{"compound": "clean W(110) surface", "system": "(cyclopentadienyl)tris(dimethylamido)hafnium adsorbed on a full inhibitor layer of trimethoxy(phenyl)silane (bound by SiPh(OMe)3 → SiC9H13O3* + ½ H2; 1.3 per nm²), less one molecule per cell,, simulation cell cross-section 1.48 nm²", "method": "transition-state theory on optB88-vdW//r²SCAN+rVV10", "remark": "not checked against measurements; with estimated vibrations", "Arrhenius E_des for intact molecular desorption at 250 °C [eV]": 1.66, "base-10 logarithm of the rate constant for desorption of the intact molecule in s⁻¹ at 150 °C": 4.2, "base-10 logarithm of the rate constant for desorption of the intact molecule in s⁻¹ at 250 °C": 8.0, "base-10 logarithm of the rate constant for desorption of the intact molecule in s⁻¹ at 350 °C": 10.6}
{"compound": "Σ21 (541)[-111] symmetric tilt grain boundary in bcc Nb", "method": "r2SCAN meta-GGA", "remark": "may depend on the cell's size", "maximum interstitial hole radius (hole center to nearest nucleus) [Å]": 2.03}
{"compound": "single Mg-for-Si substitution 2.5 Å under the mixed Ni–Si termination of NiSi(111)", "system": "unit cell with b < a < c", "method": "rev-vdW-DF2", "Mg z-coordinate relative to the top atoms of the clean slab (positive towards vacuum) [Å]": -2.26, "off-center displacement of Mg [Å]": 0.26, "distance between Mg and the closest Ni atom [Å]": 2.42, "distance between Mg and the closest Si atom [Å]": 2.75, "Bader charge on Mg [e]": 1.49, "Δr_max (host atoms) [Å]": 0.43}
{"compound": "reaction TaCp(CO)4(g) + 4 SiH2I2(g) → TaSi2(s) + 2 SiI4(g) + 5/2 C2H4(g) + 4 CO(g) + 3/2 H2(g)", "method": "RPBE//rev-vdW-DF2", "remark": "this method missed its lab check, putting depositions too far uphill", "reaction energy without zero-point or thermal corrections [eV]": 1.84, "reaction Gibbs energy at 200 °C with all gaseous species at partial pressures of 1 bar [eV]": -1.23, "reaction Gibbs energy at 300 °C with all gaseous species at partial pressures of 1 bar [eV]": -1.87, "reaction Gibbs energy at 400 °C with all gaseous species at partial pressures of 1 bar [eV]": -2.50}
{"compound": "gas-phase reaction NiCl2(OH2) → NiCl2 + H2O", "method": "a collision-limit estimate on ωB97M-V//PBE0-D3(BJ)", "remark": "not checked against measurements", "upper limit of log10 k∞ (k∞ in s⁻¹) at 200 °C": 7.3, "upper limit of log10 k∞ (k∞ in s⁻¹) at 300 °C": 8.8, "upper limit of log10 k∞ (k∞ in s⁻¹) at 400 °C": 9.7}
{"compound": "bare monoclinic ZrO2(-111)", "system": "C atom (bonded to 3 H and C) of intact adsorbed EtOH, coverage 0.75 per nm²", "method": "r²SCAN on r²SCAN+rVV10 geometries", "ground-state partial charge on C from Bader analysis [e]": 0.03, "Bader atomic charge q(C) in the core-hole final state, hole charge counted [e]": -1.09, "increase in the adsorbate's Bader electron population with the core hole (an overestimate of the charge transfer)": 0.10}
{"compound": "outward diffusion of H at the Si-terminated tetragonal WSi2(112) surface", "system": "the most weakly bound atom of an adsorbed layer of 9.7 H atoms/nm² (8 per cell), with the others left on the surface, from its most stable site 2.15 to 4.3 Å deep to that up to 2.15 Å deep", "method": "rev-vdW-DF2", "remark": "not checked against measurements", "overall energy barrier without zero-point correction [eV]": 0.03, "zero-point vibrational energy (ZPVE) correction to the barrier height [eV]": -0.04, "kinetic prefactor (300 °C) [s⁻¹]": 1.1e+13}
{"compound": "bare Co(0001) surface", "system": "ordered monolayer of the carboxylic acid C9H18O2 (R-COOH → RCOO* + ½ H2, R = octyl), packing density 4.76 molecules/nm², 1 per supercell", "method": "BEEF-vdW on rev-vdW-DF2 geometries", "remark": "not checked against measurements", "monolayer formation energy per molecule from the uncoated substrate and the vapor (negative values favorable) [eV]": -1.23, "work function of the surface without the monolayer [eV]": 5.14}